Simulation summary

Formula  Symmetry  System  Theory  Result
TaNbO4  Pmn21, orthorhombic  -  PBEsol  average DOS within approximately ±0.4 eV of the Fermi level 0.427 states/eV per atom
Tl2Rb2TeSe  C2/c  on the lattice of Cs2Rb2TeSe  r2SCANh  computed minimum direct band gap 1.760 eV
BaPbMnO4  I4mm, tetragonal  -  HSE06  average volume per atom 14 Å^3/atom
CeRuBiO  P4/nmm  -  HSE06  average DOS within approximately ±0.2 eV of the Fermi level 0.218 states/eV per atom; spin polarization near the Fermi level -4.96 %; largest single-site spin moment (m_max) 0.930 Bohr magnetons
CaZn5Se2Te4  P3m1, trigonal  -  r2SCAN  effective mass of electrons 0.15 mₑ
ZrSi3C4  Amm2  on the lattice of TiSi3C4  r2SCAN  VRH shear modulus G 88.05 GPa; Young's modulus (Voigt–Reuss–Hill average) 236.2 GPa; polycrystalline Poisson's ratio ν (Hill average) 0.341; polycrystalline P-wave velocity 9.316 km s⁻¹; transverse elastic wave velocity in the polycrystal 4.575 km s⁻¹
HfTaMoS6  R3, rhombohedral  -  PBEsol  computed energy gap 0.0 eV
Mo2InC  P63/mmc  -  r2SCAN  average volume per atom 15 Å^3/atom